crystal; space group; case; method; remark; result
Sr3In4Ge2 (010); C2/m, monoclinic; 4.6 Å thin film; DFT-HSE06; doubtful: it includes the strain energy of another functional's geometry; γ_surf 0.71 J/m2
Sc3IrGa2Al3; -; (10-10) film, about 12 Å thick (on the ordered crystal's own axes); DFT-PBEsol; -; work function φ 3.63 eV